{"compound": "BaInSb", "space_group": "Pnma", "system": "substitutional Ge impurity at the Sb site, substituted fraction x = 1/8", "method": "optB86b-vdW", "calculated gap between filled and empty levels [eV]": 0.000}
{"compound": "GST124 (GeSb₂Te₄)", "space_group": "Pbam", "system": "neutral Te self-interstitial, supercell of 28 atoms", "method": "r²SCAN+rVV10", "calculated gap between filled and empty levels [eV]": 0.000}
{"compound": "rubidium hydrogen selenate (RbHSeO₄)", "space_group": "P1", "system": "substitutional F impurity at the O site (site 5 of 12), F doping level: 4.17%", "method": "DD-PBE0", "calculated gap between filled and empty levels [eV]": 5.087, "net spin moment of the cell [μB]": 1, "largest spin moment on one atom [μB]": 0.237}
{"compound": "Zn₂Sn₂NAs₃", "space_group": "C2", "system": "substitutional P impurity at the As site (site 1 of 2), substituted fraction x = 1/12", "method": "r²SCAN+D3(BJ)-ATM", "calculated gap between filled and empty levels [eV]": 0.019}
{"compound": "MnSnS₄", "system": "neutral vacant Mn site in a sheet, supercell of 36 atoms", "method": "LDA", "remark": "doubtful: the moment doesn't fit the electron count, so bands are partly filled on this k-mesh", "calculated gap between filled and empty levels [eV]": 0.000}
{"compound": "NaSrLaBr₆", "space_group": "P3", "system": "neutral vacant Br site (next to 8 Br, 2 La, 1 Na and 1 Sr), supercell of 27 atoms", "method": "HSE06", "calculated gap between filled and empty levels [eV]": 1.225, "net spin moment of the cell [μB]": 1, "largest spin moment on one atom [μB]": 0.202}
{"compound": "PbCdSn₂Te₄", "space_group": "P2/m", "method": "rev-vdW-DF2", "calculated gap between filled and empty levels [eV]": 0.000}
{"compound": "CdInSbS", "space_group": "R3m", "system": "substitutional Ag impurity at the Cd site, substituted fraction x = 1/7", "method": "r2SCAN", "calculated gap between filled and empty levels [eV]": 0.000}
{"compound": "Ba₂LaRuO₆", "space_group": "P1̄", "system": "substitutional Sc impurity at the Ba site, substituted fraction x = 1/6", "method": "LC-ωPBE", "remark": "not the ground state", "calculated gap between filled and empty levels [eV]": 6.364, "net spin moment of the cell [μB]": 8, "largest spin moment on one atom [μB]": 1.960}
{"compound": "ordered W₀.₂₅Mo₀.₇₅STe", "space_group": "P6̄m2", "system": "neutral S-on-Te antisite (site 2 of 2), supercell of 48 atoms", "method": "LDA", "calculated gap between filled and empty levels [eV]": 0.000}
{"compound": "chalcopyrite copper indium telluride", "system": "substitutional Rh impurity at the In site, substituted fraction x = 1/8", "method": "HSE06", "calculated gap between filled and empty levels [eV]": 0.000}
{"compound": "lithium hexafluorotitanate (Li₂TiF₆)", "space_group": "P3̄1m", "system": "substitutional O impurity at the F site, O doping level: 16.7%", "method": "HSE06", "calculated gap between filled and empty levels [eV]": 3.351, "net spin moment of the cell [μB]": 1, "largest spin moment on one atom [μB]": 0.837}
{"compound": "PtTeCl₂", "space_group": "P2₁/m", "system": "substitutional O impurity at the Cl site (1-fold site), substituted fraction x = 1/16", "method": "DD-RSH-CAM", "calculated gap between filled and empty levels [eV]": 1.208, "net spin moment of the cell [μB]": 1, "largest spin moment on one atom [μB]": 0.463}
{"compound": "TeSe3O", "space_group": "P1", "system": "I substituting for Se (site 4 of 6), 1 in 18", "method": "AM05", "calculated gap between filled and empty levels [eV]": 0.000}
{"compound": "CaTi2O4-type magnesium aluminate", "system": "substitutional Re impurity at the Mg site, substituted fraction x = 1/6", "method": "DD-PBE0", "calculated gap between filled and empty levels [eV]": 3.993, "net spin moment of the cell [μB]": 1, "largest spin moment on one atom [μB]": 0.925}
{"compound": "ordered Sn₀.₁₂₅Ge₀.₁₂₅Si₀.₇₅", "space_group": "Pmm2", "method": "LDA", "calculated gap between filled and empty levels [eV]": 0.177, "calculated widest gap near the Fermi level [eV]": 0.235}
{"compound": "ordered Mg₀.₁₂₅Cd₀.₈₇₅Te", "space_group": "Cm", "system": "substitutional Cl impurity at the Te site (site 3 of 8), substituted fraction x = 1/24", "method": "HSE06", "calculated gap between filled and empty levels [eV]": 0.000}
{"compound": "InGa4BP6", "space_group": "P3m1", "system": "neutral P-on-Ga antisite (site 3 of 4), 48-atom cell", "method": "r2SCAN", "calculated gap between filled and empty levels [eV]": 0.000}
{"compound": "molybdenum dichloride dioxide (MoO₂Cl₂)", "space_group": "Cc", "system": "neutral Mo self-interstitial, supercell of 30 atoms", "method": "HISS", "calculated gap between filled and empty levels [eV]": 1.619, "net spin moment of the cell [μB]": 2}
{"compound": "CaAl2O4", "space_group": "P21/m", "system": "Ti substituting for Ca, 1 in 4", "method": "r²SCANh", "calculated gap between filled and empty levels [eV]": 3.109, "net spin moment of the cell [μB]": 2, "largest spin moment on one atom [μB]": 1.550}
{"compound": "Ge7Si", "space_group": "P21/m", "system": "Sb substituting for Si, 1 in 4", "method": "PBEsol", "calculated gap between filled and empty levels [eV]": 0.000}
{"compound": "ordered In₀.₅Ga₀.₅As", "space_group": "C222", "method": "rVV10", "calculated gap between filled and empty levels [eV]": 0.024}
{"compound": "Ga4As3Bi", "space_group": "Amm2", "system": "Ge substituting for As (site 1 of 2), 8.33% Ge", "method": "HSE06", "calculated gap between filled and empty levels [eV]": 0.000}
{"compound": "AgCu₂BiF₈", "space_group": "I4̄", "system": "neutral vacant Cu site (site 1 of 2), supercell of 24 atoms", "method": "HSE06", "calculated gap between filled and empty levels [eV]": 2.409, "net spin moment of the cell [μB]": 3, "largest spin moment on one atom [μB]": 0.830}
{"compound": "Pb2Sn2Se3Te", "space_group": "Pmmm", "system": "Ga substituting for Sn, 1 in 8", "method": "LDA", "calculated gap between filled and empty levels [eV]": 0.000}
{"compound": "LaAuBi", "space_group": "P63/mmc", "system": "Pd substituting for Au, 1 in 12", "method": "r²SCAN+rVV10", "calculated gap between filled and empty levels [eV]": 0.000}
{"compound": "CsHSe", "space_group": "R3m", "system": "Sb substituting for Se, 1 in 16", "method": "r²SCAN+D3(BJ)", "remark": "doubtful: the run may have ended in a false, metastable or unconverged electronic or spin state", "calculated gap between filled and empty levels [eV]": 0.000}
{"compound": "KGaSb₄", "space_group": "Pnma", "system": "neutral vacant Sb site (site 3 of 4), supercell of 48 atoms", "method": "r²SCAN+D3(BJ)-ATM", "calculated gap between filled and empty levels [eV]": 0.000}
{"compound": "ordered In₀.₅Ga₀.₅As₀.₃₇₅Sb₀.₆₂₅", "space_group": "Pmm2", "system": "substitutional Se impurity at the Sb site (site 2 of 5), substituted fraction x = 1/10", "method": "HSE06", "calculated gap between filled and empty levels [eV]": 0.000}
{"compound": "GaAl₂P₃", "space_group": "P3m1", "system": "neutral Al-on-P antisite (site 2 of 6), supercell of 48 atoms", "method": "HSE06", "calculated gap between filled and empty levels [eV]": 0.000}
{"compound": "In₃P₂Sb", "space_group": "Cm", "system": "substitutional Pb impurity at the In site (site 6 of 6), substituted fraction x = 1/18", "method": "LDA", "calculated gap between filled and empty levels [eV]": 0.000}
{"compound": "MgHfN₂", "space_group": "I4₁/amd", "system": "substitutional Au impurity at the Mg site, substituted fraction x = 1/8", "method": "r²SCAN0", "remark": "doubtful", "calculated gap between filled and empty levels [eV]": 0.000, "net spin moment of the cell [μB]": 0.500, "largest spin moment on one atom [μB]": 0.195}